Mo(CO) adsorbed on the Mo/N-terminated (001) surface of β-Mo2N by RPBE//rev-vdW-DF2 (remark: the same calculation in rev-vdW-DF2 missed its lab check) -> formation energy referenced to solid Mo and gas-phase CH4, H2O and H2 3.30 eV
reaction ZrS2(g) → ZrS(g) + S(g) by B2GP-PLYP-D3(BJ)//ωB97X-D3(BJ) (remark: not checked against measurements; a ground state's spin is unsure) -> bond strength (BDE, 0 K) 5.18 eV